We ran r²SCAN+U on the (12-1) surface of BiNiO(AsO4) in P-1 (ending in O (out of 3 O) over Ni, BiO, As, O, 2 O (out of 3 O) and 3 O, from the bulk band edges) and found that its ionization potential is 6.2 eV.
When HgGa4Sb4Te(11-20) surface in R3m, #160 (top layer HgGa4Sb4Te, then HgGa4Sb4Te, from the bulk band edges) is calculated with r²SCAN+rVV10, the ionization potential is 4.7 eV.
When 9R-CsNiF3(10-11) surface (top layer CsF, then Cs, from the bulk band edges) is calculated with r²SCAN+U, the ionization potential is 5.8 eV.
When Pd3PtS4(121) surface in P42/m, #84 (top layer S, then S and Pt, from the bulk band edges) is calculated with r²SCAN, the ionization potential is 5.7 eV.
We ran HSE06 on the (010) surface of VO(S2O7)(SO4) in P-1 (ending in O over O and O, from the bulk band edges) and found that its ionization potential is 9.1 eV.
We ran r²SCAN on the (10-11) surface of Zr2Ru3Sb2 in R3m (ending in half a plane of Sb over Ru, Zr, Ru, Sb and Ru, from the bulk band edges) and found that its ionization potential is 4.0 eV.
When Ag2Al2TeS3(110) surface in C2, #5 (top layer Ag, then S, from the bulk band edges) is calculated with r²SCAN, the ionization potential is 5.7 eV.
When the (100) surface plane of Co-åkermanite (Ca2CoSi2O7) (top layer O, then Ca, from the bulk band edges) is calculated with r²SCAN+U, the ionization potential is 6.2 eV.